First-principles data

crystal; system; functional; remark; result
a-LaAlO3; reaction La-O + CH3OH → La-OCH3 + H-O of one molecule with one La-O bond, site-averaged over 3 representative bonds; rev-vdW-DF2 on r²SCAN+rVV10 geometries; "barely checked against measurements; a learned potential made the glass; probably about 0.2 eV too low, to judge by coupled cluster on molecules; the search is unsure in glasses with a metal; many such bonds gave no path; at some sites the attacked bond doesn't fully break; a higher saddle may lie on the way; at some sites it includes a lasting rearrangement of the glass"; energy of the transition state with respect to the separated reactants (free molecule and glass) 2.37 eV
bond-switching model of amorphous SiO2 at normal density; reaction Si-O + HBr → Si-Br + H-O of one molecule with one Si-O bond, minimum from a search over such bonds; rev-vdW-DF2 on r²SCAN+rVV10 geometries; "barely checked against measurements; the glass is a bond-switching model; probably about 0.2 eV too low, to judge by coupled cluster on molecules; the attacked bond doesn't fully break"; energy of the transition state with respect to the separated reactants (free molecule and glass) 0.68 eV
x = 1.5 composition of a-SiOₓ modeled by Si44O66; reaction Si-O + HCl → Si-Cl + H-O of one molecule with one Si-O bond, one site chosen for a low TS energy: bond length 1.66 Å, Si under attack bound to 2 O and 2 Si, departing O bound to 2 Si, ∠Si–O–Si = 145°; PBE0-D3(BJ) on r²SCAN+rVV10 geometries; "barely checked against measurements; the glass is a bond-switching model; probably about 0.2 eV too low, to judge by coupled cluster on molecules"; "energy of the transition state with respect to the separated reactants (free molecule and glass) 0.23 eV; E_a (from the molecule's lowest state next to the bond) 0.62 eV"
chlorine-terminated Ge(001)-2×1 surface; reaction SiH2(g) + Cl* → SiH2Cl* (insertion in a surface bond) at a surface Ge atom, 2.56 nm² supercell; HSE06-D3(BJ)//r²SCAN+rVV10; "not checked against measurements; a barrierless path may exist; a lower path may exist; a structure isn't fully relaxed; other bonds change too"; transition-state energy relative to the separated reactants -0.99 eV
BPSG oxide with atomic ratios B/Si = 3/14 and P/Si = 2/14 (simulation cell Si28B6P4O75); reaction B-O + H2S → B-SH + H-O of one molecule with one B-O bond, minimum from a search over such bonds; rev-vdW-DF2 on r²SCAN+rVV10 geometries; "barely checked against measurements; the glass is a bond-switching model; probably about 0.2 eV too low, to judge by coupled cluster on molecules; the attacked bond doesn't fully break; a higher saddle may lie on the way"; energy of the transition state with respect to the separated reactants (free molecule and glass) 0.99 eV
clean Si(001)-2×1; reaction PH3(g) → PH2* + H* (dissociative adsorption) at neighbouring atoms of two dimers in one row (bare Ge and bare Ge), 2.36 nm² cell; HSE06-D3(BJ)//r²SCAN+rVV10; "r2SCAN+rVV10 missed its lab check on barriers; a state with two lone dangling bonds may have a lower, spin-polarized form"; "transition-state energy relative to the separated reactants -0.45 eV; ΔE‡_rev 1.09 eV"
a-ZnSnO3; reaction Zn-O + H2O → Zn-OH + H-O of one molecule with one Zn-O bond, minimum from a search over such bonds; PBE0-D3(BJ) on r²SCAN+rVV10 geometries; "barely checked against measurements; a learned potential made the glass; probably about 0.2 eV too low, to judge by coupled cluster on molecules; the search is unsure in glasses with a metal; includes a lasting rearrangement of the glass"; energy of the transition state with respect to the separated reactants (free molecule and glass) 0.04 eV
a-Nb2O5; reaction Nb-O + H2 → Nb-H + H-O of one molecule with one Nb-O bond, one bond chosen for a low-lying TS, d(Nb–O) = 3.99 Å, ∠Nb–O–Nb = 55° and 167° from this bond, 6 O on the attacked Nb, 2 Nb on the leaving O; r²SCAN+rVV10; "barely checked against measurements; a learned potential made the glass; other bonds change too; probably about 0.2 eV too low, to judge by coupled cluster on molecules; the search is unsure in glasses with a metal; reducing the cations instead may be far more favourable; the attacked bond doesn't fully break; counted from a lower form of the glass"; energy of the transition state with respect to the separated reactants (free molecule and glass) 0.63 eV
x = 1.75 composition of a-SiOₓ modeled by Si40O70; reaction Si-O + HBr → Si-Br + H-O of one molecule with one Si-O bond, representative scissile bond of 1.63 Å, attacked Si center 4-fold coordinated by O, departing O 2-fold by Si with a bond angle of 137°; PBE0-D3(BJ) on r²SCAN+rVV10 geometries; "barely checked against measurements; the glass is a bond-switching model; probably about 0.2 eV too low, to judge by coupled cluster on molecules"; "energy of the transition state with respect to the separated reactants (free molecule and glass) 1.54 eV; E_a (from the molecule's lowest state next to the bond) 1.70 eV"
amorphous SiBCN with 8 at.% H (Si28B24N54C8H10 model); reaction Si-C + CH3OH → Si-OCH3 + H-C of one molecule with one Si-C bond, single site chosen for a low-energy transition state: bond length 1.93 Å, Si under attack with 3 N and 1 C neighbors, departing C with 2 B and 2 Si neighbors and angles to the bond of 95°, 112° and 129°; PBE0-D3(BJ) on r²SCAN+rVV10 geometries; "barely checked against measurements; the glass is a bond-switching model; this glass's gap and easiest reactions may be those of defects; probably about 0.2 eV too low, to judge by coupled cluster on molecules"; "energy of the transition state with respect to the separated reactants (free molecule and glass) 0.76 eV; E_a (from the molecule's lowest state next to the bond) 1.12 eV"
a-MgSiO3; reaction Mg-O + NH3 → Mg-NH2 + H-O of one molecule with one Mg-O bond, for one 1.97 Å bond chosen for a low-energy transition state, attacked Mg bonded to 4 O, leaving O bonded to 1 Si and 2 Mg at 91° and 141° to that bond; r²SCAN+rVV10; "barely checked against measurements; a learned potential made the glass; other bonds change too; probably about 0.2 eV too low, to judge by coupled cluster on molecules; the search is unsure in glasses with a metal; the attacked bond doesn't fully break"; "energy of the transition state with respect to the separated reactants (free molecule and glass) 0.52 eV; E_a (from the molecule's lowest state next to the bond) 1.50 eV"
amorphous SiOCN with 11 at.% H (Si40O40N18C10H14 model); reaction Si-O + H2S → Si-SH + H-O of one molecule with one Si-O bond, for one 1.63 Å Si–O bond chosen for its low-energy transition state, attacked Si coordinated by 4 O, leaving O by 2 Si, Si–O–Si angle 144°; rev-vdW-DF2 on r²SCAN+rVV10 geometries; "barely checked against measurements; the glass is a bond-switching model; probably about 0.2 eV too low, to judge by coupled cluster on molecules"; "energy of the transition state with respect to the separated reactants (free molecule and glass) 0.86 eV; E_a (from the molecule's lowest state next to the bond) 1.49 eV"
a-InGaZnO4; reaction In-O + H2 → In-H + H-O of one molecule with one In-O bond, one typical reaction site, bond length 2.19 Å, first shell of the attacked In: 6 O, of the leaving O: 4 In at 108°, 112° and 139° to the bond; PBE0-D3(BJ) on r²SCAN+rVV10 geometries; "barely checked against measurements; a learned potential made the glass; other bonds change too; probably about 0.2 eV too low, to judge by coupled cluster on molecules; the search is unsure in glasses with a metal; reducing the cations instead may be far more favourable"; "energy of the transition state with respect to the separated reactants (free molecule and glass) 1.63 eV; E_a (from the molecule's lowest state next to the bond) 0.97 eV"
phosphorus-doped oxide (PSG) with 1 P per 8 Si (Si32P4O74 cell); reaction P=O + H2 → P(H)-OH of one molecule with one P=O bond, one typical site, bond length 1.45 Å, first shell of attacked P: O at 1.45, 1.57, 1.57, 1.58 Å, first shell of double-bonded O: 1 P; PBE0-D3(BJ) on r²SCAN+rVV10 geometries; "barely checked against measurements; the glass is a bond-switching model; probably about 0.2 eV too low, to judge by coupled cluster on molecules"; "energy of the transition state with respect to the separated reactants (free molecule and glass) 2.21 eV; E_a (from the molecule's lowest state next to the bond) 2.35 eV"
amorphous Ta2O5; reaction Ta-O + HBr → Ta-Br + H-O of one molecule with one Ta-O bond, at one 1.9 Å bond picked for a low transition state and for a low product, with the attacked Ta bonded to 5 O, and the leaving O to 2 Ta at an angle of 147° to the bond; r²SCAN+rVV10; "barely checked against measurements; a learned potential made the glass; probably about 0.2 eV too low, to judge by coupled cluster on molecules; the search is unsure in glasses with a metal; the attacked bond doesn't fully break"; "energy of the transition state with respect to the separated reactants (free molecule and glass) 0.60 eV; E_a (from the molecule's lowest state next to the bond) 0.23 eV"
a-Y2Si2O7; reaction Si-O + NH3 → Si-NH2 + H-O of one molecule with one Si-O bond, at one 1.61 Å bond of the attacked SiO4 unit, selected for low transition-state energy, the leaving O bound to 1 Si and 2 Y at 120° and 130° from the bond; rev-vdW-DF2 on r²SCAN+rVV10 geometries; "barely checked against measurements; a learned potential made the glass; other bonds change too; probably about 0.2 eV too low, to judge by coupled cluster on molecules; the search is unsure in glasses with a metal; the attacked bond doesn't fully break; a higher saddle may lie on the way"; energy of the transition state with respect to the separated reactants (free molecule and glass) 0.78 eV